{"formula": "L12 Pt₃In", "sg": "Pm3̄m", "case": "ε_biax = +0.8% in the (111) plane", "xc": "r2SCAN", "remark": "without LO-TO splitting", "ω_max(Γ) [cm^-1]": 180}